Computed values

[rVV10] ordered W0.5Mo0.5O3 (Pm), +1.2% axial strain in the [010] direction: longest Mo bond length in the first coordination shell = 2.118 Å, average transverse strain = -0.597 %